DFT results

Task: estimate the transition-state theory on rev-vdW-DF2//r²SCAN+rVV10 result for the reaction O-H* + MoF6 → O-MoF5* + HF at a full inhibitor layer of butylphosphonic acid (bound by BuPO3H2 + OH* → PC4H10O3* + H2O; 5.4 per nm²) on a-Al2O3 (7.2 OH/nm²) (1.11 nm² periodic slab, gas held at 10 Pa) (remark: not checked against measurements; from a constrained structure, not a true saddle; one patch of a glass that a learned potential made; the final products' energy is unknown; the reference layer relaxed to a lower form; the slab has a lower form; with estimated vibrations).
Answer: log10(r_net / s⁻¹) per site at 250 °C, competing reactions neglected -51.1, log10(r_net / s⁻¹) per site at 400 °C, competing reactions neglected -40.0 and log10(r_net / s⁻¹) per site at 550 °C, competing reactions neglected -32.9

Task: estimate the transition-state theory on rev-vdW-DF2//r²SCAN+rVV10 result for the reaction C2H2N3* + H* → triazole at a full inhibitor layer of 1,2,4-triazole (bound by triazole + OH* → C2H2N3* + H2O; 3.4 per nm²) on a-SiO2 (4.1 OH/nm²) (1.45 nm² supercell) (remark: r2SCAN+rVV10 missed its lab check on layers' densities and losses; a lower path may exist; one patch of a glass that a learned potential made; the adsorbed product is no minimum; the loss may only thin the layer; the products lie above the transition state; the slab has a lower form).
Answer: log10(r_net / s⁻¹) per site at 150 °C, competing reactions neglected -3.6, log10(r_net / s⁻¹) per site at 250 °C, competing reactions neglected 0.4, log10(r_net / s⁻¹) per site at 350 °C, competing reactions neglected 3.2 and log10(r_net / s⁻¹) per site at 450 °C, competing reactions neglected 5.1